DFT results

Within DFT (LDA), monoclinic VTaS5 [#6] (under 7.5 GPa pressure) is found to have a maximum distance from S to its first-shell neighbors of 2.384 Å and a dilatation ΔV/V of -15.75 %.

orthorhombic Pb5SSe4 [#71] was studied in DFT-r2SCAN, where its maximum distance from S to its first-shell neighbors equals 3.071 Å.

demicheleite-(Br) (BiSBr) was studied in PBE+D3(BJ), where its maximum distance from S to its first-shell neighbors equals 2.729 Å.

Within r²SCAN+D3(BJ), As4SeS [Pc] (at 1 GPa) is found to have a maximum distance from S to its first-shell neighbors of 2.228 Å and a dilatation ΔV/V of -2.810 %.

orthorhombic WMo3S8 [#44] (+2% (010) biaxial strain) was studied in r²SCAN+D3(BJ), where its maximum distance from S to its first-shell neighbors equals 2.426 Å and its strain along the (010) plane normal equals -0.725 %.

monoclinic Sn4S2TeSe [#6] (-2.4% (001) biaxial strain) was studied in rVV10, where its maximum distance from S to its first-shell neighbors equals 2.713 Å and its strain along the (001) plane normal equals 1.387 %.

Within DFT-r2SCAN, orthorhombic Cd2SSe [#24] (-1% (001) biaxial strain) is found to have a maximum distance from S to its first-shell neighbors of 2.557 Å and a strain along the (001) plane normal of 1.466 %.

Within DFT-PBE, HgMnS2 [Cm] (-0.8% biaxial strain in the (001) plane) is found to have a maximum distance from S to its first-shell neighbors of 2.574 Å and a strain along the (001) plane normal of 0.666 %.